Simulation summary

Calculations on CrMnS2 (Pmma) with a test of r²SCAN's magnetic order (no splitting calculated) yield a mean altermagnetic splitting in HSE06 of 0.000 eV.

Calculations on Cu3O4 (P21/c) with a test of r²SCAN+rVV10's magnetic order (no splitting calculated) yield a mean altermagnetic splitting in HSE06 of 0.000 eV.

Calculations on Cu2KF5 (C2/c) with a study of an altermagnet's splitting in HSE06 (with r²SCAN's k-mesh correction) yield a mean altermagnetic splitting in HSE06 of 0.058 eV.

With a study of an altermagnet's splitting in HSE06 (with r²SCAN+U's k-mesh correction), we obtain for Cr2GeO5 (C2/c) a mean altermagnetic splitting in HSE06 of 0.066 eV.

With a study of an altermagnet's splitting in HSE06 (with r²SCAN+U's k-mesh correction), we obtain for Fe2CoF6 (P42/mnm) (remark: from a coarse k-mesh) a mean altermagnetic splitting in HSE06 of 0.009 eV.

Calculations on TcClF3 (P-4c2) with a study of an altermagnet's splitting in HSE06 (with r²SCAN's k-mesh correction) (remark: from a coarse k-mesh) yield a mean altermagnetic splitting in HSE06 of 0.063 eV.

With a test of r²SCAN+U's magnetic order (no splitting calculated), we obtain for MnMgGe2O6 (C2/c) a mean altermagnetic splitting in HSE06 of 0.000 eV.

With a test of r²SCAN's magnetic order (no splitting calculated), we obtain for WCuO3F2 (P21/m) a mean altermagnetic splitting in HSE06 of 0.000 eV.

With a study of an altermagnet's splitting in HSE06 (with r²SCAN's k-mesh correction), we obtain for ReCsI2Cl2 (C2/c) a mean altermagnetic splitting in HSE06 of 0.070 eV.

With a study of an altermagnet's splitting in HSE06 (with r²SCAN+U+rVV10's k-mesh correction), we obtain for Mn2CrBr6 (Pnnm) a mean altermagnetic splitting in HSE06 of 0.079 eV.

Calculations on PtNi2Mg4O8 (I4/mmm) with a study of an altermagnet's splitting in HSE06 (with r²SCAN+U's k-mesh correction) yield a mean altermagnetic splitting in HSE06 of 0.073 eV.

Calculations on SnMnN2 (Pna21) with a study of an altermagnet's splitting in HSE06 (with r²SCAN+rVV10's k-mesh correction) yield a mean altermagnetic splitting in HSE06 of 0.022 eV.